Ge-O bond cleavage in Ge(OH)3-OGe(OH)3 by (COOH)2(aq), with Ge(OH)3-OGe(OH)3 as a model cluster for GeO2, associative pathway, 3 additional explicit waters, etchant concentration 1 mol/L / ωB97M-V/SMD//B3LYP-D4 (remark: this method missed its lab check; the vibrations don't confirm a saddle) / Gibbs energy of the sixth transition state relative to the separated reactants (Ge-O breaks, 25 °C): 31.8 kJ/mol